DFT results

tantalum substituting for aluminum at the Σ5 (310)[001] symmetric tilt grain boundary in θ-CuAl2, one solute atom per 0.91 nm² | DFT-PBEsol (remark: not checked against measurements) | segregation energy at the most stable site, relative to a substitutional site in bulk CuAl2 (negative = favorable segregation) -0.34 eV